DFT results

[r2SCAN] amorphous form of InGaZnO4, O atom (bonded to 3 In and 1 Zn; 3.74 Å from the defect) at interstitial H (charge -1; as H on metal; nearest metals In at 1.8 Å, Zn at 2.0 Å, Ga at 2.9 Å, Ga at 3.0 Å and Ga at 3.2 Å) (remark: such values missed their lab check; a learned potential made the glass; usually not the lowest form at this charge; includes a lasting rearrangement of the glass): C_Q (e²qQ/h) of ¹⁷O = -2.47 MHz, electric field gradient asymmetry parameter = 0.59
[harmonic transition-state theory on r²SCAN+rVV10//rev-vdW-DF2] reaction SiN(CH3)2* → N(CH3)2* + Si* on Si-terminated C49-TiSi2(021) (axes a < c < b) (remark: the same calculation in rev-vdW-DF2 missed its lab check on barriers): lg(k_fwd/s⁻¹) at 200 °C = 3.5, lg(k_fwd/s⁻¹) at 300 °C = 5.0, lg(k_fwd/s⁻¹) at 400 °C = 6.0, log10 of the reverse rate constant in s⁻¹ at 300 °C, per site at unit coverages = 5.3
[r²SCAN+rVV10] sphalerite-type Al0.67Sc0.33N with Gd occupying 12.5% of the cation sublattice, stress-free, one quasi-random Al26Sc16Gd6N48 cell: effective CN of N = 3.7, mean bond distance of N to its bonded neighbours = 1.987 Å
[r²SCAN + Boltzmann transport] hcp Ru(10-11) with one adsorbed Cl atom per cell, cut with its top layer 0.34 Å above the next, 105 Å² surface cell (remark: this method missed its lab check): non-specularity 1 − p of electron scattering (0 if specular) = 0.632, current-direction-averaged slope of film resistivity versus inverse thickness per surface, thick-film limit = 5.70 μΩ cm nm, (ρ − ρ_bulk)·d per surface of a thick film, current parallel to [1-210] = 5.33 μΩ cm nm, (ρ − ρ_bulk)·d per surface of a thick film, current parallel to [10-1-2] = 6.06 μΩ cm nm, diffuse surface scattering cross section per defect = 11.6 Å², defect contribution to resistivity times film thickness, relative to the clean surface and normalized to 1 defect/nm² = 1.04 μΩ cm nm
[transition-state theory on HSE06-D3(BJ)//r²SCAN+rVV10] a-SiO2 slab with 4.1 surface OH per nm², reaction O-H* + Ru(EtCp)2 → O-Ru(EtCp)* + EtCpH (Ru(EtCp)2 = bis(ethylcyclopentadienyl)ruthenium) at a full inhibitor layer of CF3COOH (bound by CF3COOH + OH* → C2O2F3* + H2O; 3.4 per nm²), 1.45 nm² cell, gas at 10 Pa (remark: not checked against measurements; a higher saddle may lie on the way; crowded by its periodic images; from a constrained structure, not a true saddle; one patch of a glass that a learned potential made; the separated products may be too high; the slab has a lower form; with estimated vibrations): log10 of the site-normalised net rate (s⁻¹) at 150 °C, parallel reactions not considered = -44.4, log10 of the site-normalised net rate (s⁻¹) at 250 °C, parallel reactions not considered = -36.5, log10 of the site-normalised net rate (s⁻¹) at 350 °C, parallel reactions not considered = -31.2
[r2SCAN] Σ3 [1-10] asymmetric tilt grain boundary joining the (22-1) and (001) planes in rocksalt MgO (remark: not checked against measurements): excess energy of the grain boundary per unit area = 2.450 J m-2, GB excess volume per unit area = 0.91 Å
[r2SCAN] As substituting for Si at the Σ7 (321)[-111] symmetric tilt grain boundary in diamond-cubic Si, most stable site, charge +1, one solute atom per 1.66 nm² (remark: no finite-size charge correction): shortest As-Si distance from the solute = 2.35 Å, site volume of the As solute from Voronoi tessellation = 20.7 Å³
[r²SCAN+rVV10 on rev-vdW-DF2 geometries] bare W(110), ordered monolayer of the thiol C4H10S (R-SH → RS* + ½ H2, R = butyl), 4.72 molecules per nm², 1 per cell (remark: not checked against measurements): SAM formation energy per molecule vs the unfunctionalized surface and gas-phase precursor (negative if exothermic) = -2.80 eV, work function of the unfunctionalized surface = 5.02 eV